{"formula": "P₃SiTe₄Y₈", "sg": "R3̄m", "xc": "r²SCAN+rVV10", "average volume per atom [Å³/atom]": 26.0}
{"formula": "Mg14SnSb", "sg": "P-6m2", "case": "119Sn Mössbauer spectrum", "xc": "DFT (r2SCAN)", "δIS (Sn, rel. to CaSnO₃ or SnO₂) [mm/s]": 2.26}
{"formula": "SrCaRh intermetallic", "sg": "Cmce", "xc": "DFT (r2SCAN)", "average Bader volume per Sr atom [Å^3]": 25.2, "average Bader volume per Ca atom [Å^3]": 19.2, "average Bader volume per Rh atom [Å^3]": 47.2}
{"formula": "LaPd₄In₂Sn intermetallic", "sg": "R3̄m", "xc": "DFT (r2SCAN)", "average Bader volume per La atom [Å^3]": 22.9, "average Bader volume per Pd atom [Å^3]": 21.2, "average Bader volume per In atom [Å^3]": 19.4, "average Bader volume per Sn atom [Å^3]": 16.8}
{"formula": "Bi₂BrDyO₄", "sg": "P4/mmm", "xc": "hybrid DFT (HSE06)", "remark": "4f levels left out", "calculated bandgap energy [eV]": 2.30}
{"formula": "rubidium silver plutonium sulfide Rb₄AgPu₃S₈", "sg": "R3̄m", "xc": "hybrid DFT (HSE06)", "calculated bandgap energy [eV]": 0.00}
{"formula": "B₂CrO₄", "sg": "C2/c", "xc": "r²SCAN+U", "remark": "elastically unstable", "elastic constant C46 [GPa]": -83.9}
{"formula": "Br₂Cl₂MnTl₂", "sg": "C2/m", "xc": "r²SCAN+U+rVV10", "electron band mass [m₀]": 0.60}
{"formula": "Ba₆Na₂Nb₂O₁₇P₂", "sg": "P3̄m1", "xc": "DFT (r2SCAN)", "Ba 5p electron count per atom (filled states)": 5.9, "Ba 5p-band center vs. VBM (occupied states) [eV]": -10.94, "Nb 4d electron count per atom (filled states)": 2.6, "Nb 4d-band center vs. VBM (occupied states) [eV]": -3.11, "P 3p electron count per atom (filled states)": 1.1, "P 3p-band center vs. VBM (occupied states) [eV]": -5.52}
{"formula": "Lu2FeS4", "sg": "Fd-3m", "xc": "DFT (r2SCAN)", "electron effective mass for density of states calculations [m₀]": 1.3, "CB effective density of states at 300 K [per cm³]": 3.7e+19, "separation between the lowest conduction band and the next one of the same spin [eV]": 0.12, "effective mass (holes) [m₀]": 2.3, "hole DOS effective mass [m₀]": 2.2, "effective density of states in the valence band at 300 K [per cm³]": 7.9e+19}
{"formula": "ScPd9Te2", "sg": "P4/mmm", "xc": "DFT (r2SCAN)", "N_3d(EF) of Sc in states/(eV·Sc atom)": 0.33, "N_4d(EF) of Pd in states/(eV·Pd atom)": 0.53, "N_5s(EF) of Te in states/(eV·Te atom)": 0.055, "N_5p(EF) of Te in states/(eV·Te atom)": 1.03}
{"formula": "lanthanum platinum oxide La₆PtO₁₂", "sg": "R3̄", "xc": "DFT (r2SCAN)", "ratio of bulk modulus to shear modulus": 2.44, "longitudinal speed of sound [km s⁻¹]": 5.39, "transverse speed of sound [km s⁻¹]": 2.78, "average speed of sound [km s⁻¹]": 3.11, "Debye temperature [K]": 367, "κ_min [W m-1 K-1]": 0.96}